Computed values

Calculations on a (11-20)-oriented HgSSeZn surface (space group R3m, rhombohedral) (film thickness 8.3 Å) with GGA-PBE yield an ionization potential of 5.76 eV.
With PW91, we obtain for a (0001)-oriented α-quartz germanium dioxide surface (film thickness 7.7 Å) an ionization potential of 8.11 eV.